Calculated properties

Compound & Space group & Case & Theory & Remark & Result \\
\hline
W & Pm-3n & Pt migration by the vacancy mechanism, on W's site, paired with a vacancy of W & RPBE on r2SCAN geometries & the same calculation in r2SCAN missed its lab check on differences between solutes & activation energy of diffusion with equilibrium vacancies 6.45 eV; extrinsic diffusion activation energy (fixed vacancy concentration) 2.98 eV \\
AuAl$_{2}$ (gold dialuminide) & Fm-3m & vacancy-mediated rhodium diffusion, on Al's site, paired with a vacancy of Al, rich limits set by the pure elements or spontaneous vacancies, ignoring other compounds & r2SCAN meta-GGA & this method missed its lab check; diffusion in real samples may be far faster & activation energy of diffusion with equilibrium vacancies, Au-rich 1.98 eV; activation energy of diffusion with equilibrium vacancies, Al-rich 2.71 eV \\
Ni$_{2}$Si (dinickel silicide) & Pnma & vacancy-mediated calcium diffusion, on Ni's site, paired with a vacancy of Ni, axes b < a < c, rich limits set by the pure elements or spontaneous vacancies, ignoring other compounds & optB86b-vdW on r2SCAN geometries & the same calculation in r2SCAN missed its lab check; an upper bound; diffusion in real samples may be far faster & activation energy of diffusion with equilibrium vacancies, Ni-rich 2.34 eV; activation energy of diffusion with equilibrium vacancies, Si-rich 1.54 eV \\
W$_{2}$C (tungsten hemicarbide) & P-31m & vacancy-mediated osmium diffusion, on W's site, paired with a vacancy of W, rich limits set by the pure elements or spontaneous vacancies, ignoring other compounds & optB86b-vdW on r2SCAN geometries & the same calculation in r2SCAN missed its lab check; diffusion in real samples may be far faster & activation energy of diffusion with equilibrium vacancies, W-rich 4.13 eV; activation energy of diffusion with equilibrium vacancies, C-rich 4.05 eV \\